Simulation summary

WS$_{2}$, isolated sheet
functional: DFT (LDA)
ionization energy: 5.94 eV

InTe, isolated sheet, 180°-twisted bilayer with Te in the hollow position
functional: HSE06@PBE
ionization energy: 5.19 eV

GaS, isolated sheet, 2L, parallel, top-layer S over bottom-layer Ga
functional: PBE+D3(BJ)
ionization energy: 5.99 eV

Bi2S3, sheet, two layers, turned 180°, S over S
functional: r2SCAN+D3(BJ)
ionization energy: 6.50 eV

PtSe$_{2}$, isolated sheet, bilayer, 180° twist, Se above subsurface Se
functional: PBE+rVV10L
remark: doubtful
ionization energy: 4.95 eV

MoSe$_{2}$, isolated sheet, 2L, parallel, top-layer Se over bottom-layer Mo
functional: PBE+D3(BJ)
remark: doubtful
ionization energy: 5.05 eV

VPO$_{3}$, isolated sheet, 2L, θ = 180°, O atop O
functional: DFT (LDA)
remark: doubtful: the cells may be in different spin or electronic states, so their differences needn't come from the stated change
ionization energy: 5.34 eV

SnSiCS, sheet
functional: LAK
remark: doubtful
ionization energy: 4.20 eV

ScBiSe2Te, sheet, two layers, parallel, Te over Sc
functional: PBE+D3(BJ)
remark: doubtful
ionization energy: 6.17 eV

CrPCl, sheet, two layers, turned 180°, P over P
functional: DFT-HSE06
remark: doubtful
ionization energy: 6.98 eV

LuTlPI, isolated sheet, bilayer, 180° twist, Tl on top of I
functional: rVV10
remark: doubtful
ionization energy: 5.45 eV

BiSbSe$_{2}$Te, isolated sheet, bilayer, parallel stacking, Se over Se
functional: PBE+D3(BJ)
ionization energy: 5.41 eV

SnS$_{2}$, isolated sheet, 2L, θ = 180°, S atop S
functional: optB88-vdW
ionization energy: 6.94 eV

ZrS2, sheet, two layers, turned 180°, S over S
functional: LDA+SOC
ionization energy: 6.48 eV

GeBi$_{2}$Te$_{4}$, isolated sheet, 2L, θ = 0°, Te aligned over a deeper Te atom
functional: rev-vdW-DF2
ionization energy: 5.03 eV

WSTe, sheet, two layers, turned 180°, S over Te
functional: DFT-r2SCAN
remark: doubtful
ionization energy: 3.11 eV